Simulation summary

gaseous As(NH2)3, name: triaminoarsine
functional: binary-encounter-Bethe (BEB) theory on Hartree-Fock orbitals with an ωB97M-V threshold
remark: not checked against measurements
peak total electron-impact ionization cross section: 11.2 Å²
electron energy at the peak of the ionization cross section: 74 eV